First-principles data

[r2SCAN] TaTiP2 (#164): colour CIELAB (L*) = 76, colour CIELAB (a*) = 0.00, colour CIELAB (b*) = 2, colour CIELAB (C*) = 2
[r2SCAN] BaW2P2 (I4/mmm): resistivity times mean free path along worst axis = 120 ×10⁻¹⁶ Ω m²